Calculated properties

At the B3LYP-D4/C-PCM with no outer waters level, aqueous [FeCl6]³⁻ (octahedral, sextet) shows a bond distance between Fe and Cl of 2.461 Å.